First-principles data

crystal & symmetry & system & theory & remark & result \\
\hline
V$_3$Ru(110) surface & Fm$\bar{3}$m & 4.2 Å film & hybrid DFT (HSE06) & doubtful: it includes the strain energy of another functional's geometry & γ$_{surf}$ 2.99 J/m2 \\
BeHgGeSe$_4$ & I$\bar{4}$ & point defect $\mathrm{Ge_{Be}}^{0}$, 35-atom cell, from the pure elements & r2SCAN+D3(BJ)-ATM & doubtful: it includes the strain energy of another functional's geometry & formation energy 2.28 eV \\
Ti$_3$Se$_4$(110) surface & C2/m & 10.0 Å film & optB88-vdW & doubtful: it includes the strain energy of another functional's geometry & γ$_{surf}$ 0.89 J/m2 \\
WIr$_7$ & Fm$\bar{3}$m & - & vdW-DF-C09 & - & D(E) averaged from about 0.4 eV below to about 0.4 eV above E$_F$ 0.735 states/eV per atom \\
Sc$_4$O$_5$(001) surface & I4/m & 6.5 Å film & DFT (r2SCAN) & - & D(E) averaged from about 0.2 eV below to about 0.2 eV above E$_F$ 0.370 states/eV per atom \\
PoHgSe$_2$ & C2/m & two-dimensional (2D) nanosheet, 3 layers & r2SCAN+D3(BJ) & - & cleavage energy E$_{cl}$ 0.52 J/m2 \\
LiMgH$_3$(11$\bar{2}$0) surface & R$\bar{3}$ & 9.9 Å film & rMGGAC & - & ionization potential (IP) 5.64 eV \\
1T-platinum disulfide & - & point defect $\mathrm{Fe_{Pt}}$, 5.56% Fe & mTASK & doubtful: the moment doesn't fit the electron count, so bands are partly filled on this k-mesh & net μ$_{spin}$ per cell 1.488 μB; maximum local spin moment 2.115 μB \\